When the gas-phase reaction Ge(OMe)4 + NH3 → Ge(NH2)(OMe)3 + MeOH is calculated with transition-state theory on PBE0-D3(BJ) (remark: not checked against measurements; the barrier from the reactants' complex may be much higher), the log10 of the pseudo-first-order rate constant in s⁻¹ at 100 Pa of co-reactant and 200 °C is -4.8, the log10 of the pseudo-first-order rate constant in s⁻¹ at 100 Pa of co-reactant and 300 °C is -3.6 and the log10 of the pseudo-first-order rate constant in s⁻¹ at 100 Pa of co-reactant and 400 °C is -2.6.